Computed values

At the WC level, tetragonal Al2InIr3 [P4/mmm] shows a DOS within ~0.2 eV of E_F of 0.288 states/eV per atom.

At the r2SCAN+rVV10 level, the (100) surface of TiNb4 [C2/m] (20.2 Å film) shows an electron work function of 3.7 eV.

According to GAM, the point defect Vac_{Co}× (14-fold site) in orthorhombic Co6Fe5Si [Immm] (24-atom cell) has a DOS within ~0.4 eV of E_F of 0.477 states/eV per atom, a DOS spin polarization near E_F of -36.23 %, a net magnetic moment of the simulation cell (spin only) of 47.68 μB and a maximum local spin moment of 3.023 μB.

According to PBEsol, monoclinic Mo2V6Nb [C2/m] has a DOS within ~0.2 eV of E_F of 1.259 states/eV per atom, a G_Hill of 54.05 GPa, a Young's modulus E in the Hill approximation of 149.3 GPa, a Poisson's ratio (Hill) of 0.381, a longitudinal wave velocity of the polycrystalline aggregate of 6.009 km s⁻¹ and a transverse wave speed c_T in a polycrystalline solid of 2.634 km s⁻¹.